Computed values

| crystal | system | functional | remark | result |
|---|---|---|---|---|
| missing O atom near the interface of amorphous SiO2 with amorphous InGaZnO4 | a-InGaZnO4 side of interface 2, d = 1.2 Å | HSE06 hybrid DFT | one site in one model; a metastable level; the glass itself may hold the carrier; an unsure charge correction; this method missed its lab check | (-1/-2) charge transition level above the a-InGaZnO4 VBM 2.59 eV |
| N replacing O, plus added H, near the interface of an amorphous Al2O3 layer on amorphous InGaZnO4 | a-InGaZnO4 side of interface 2, d = 2.7 Å | r2SCAN meta-GGA | one site in one model; the glass itself may hold the carrier; includes a wider rearrangement of the stack; an unsure charge correction; its depth differs with its charge; the same calculation in HSE06 missed its lab check | (+4/+3) charge transition level above the a-InGaZnO4 VBM 0.05 eV; (+3/0) charge transition level above the a-InGaZnO4 VBM 1.05 eV |